When CsBiO3 (space group Pm-3m) (-2.4% uniaxial strain along [001]) is calculated with PET-OMat-S (machine-learned potential), the E_strain is 5.515 meV/atom and the σ (uniaxial, tension positive) is -4.448 GPa.

When alpha-CsSnI3 ((111)-plane biaxial strain: -2.4%) is calculated with GGA-PBE (remark: doubtful), the E_strain is 3.506 meV/atom.